DFT results

- Ca3FeO4 in Pm-3m: r2SCAN density ρ 3.915 g/cm^3, average nearest-neighbor distance ⟨d_NN⟩ 2.335 Å, cell parameter a 4.670 Å, avg. distance from Ca to its 6 NNs 2.335 Å, avg. distance from Fe to its 6 NNs 2.335 Å
- tetragonal BaLaO in P4/nmm, #129, S at the O position, sublattice concentration 1/8: PBEsol (remark: doubtful: it relaxed to a cell whose proportions differ from the given one's by over 8%) ΔE_sub 3.55 eV
- hexagonal Hf3RhCo2Al3 in P-62m, #189, (10-10) surface plane, 5.9 Å thick: PBEsol surface formation energy 2.42 J/m^2
- LaNi2Si2 in P4/nmm, (100) surface, 6.1 Å film: PBEsol WF 3.77 eV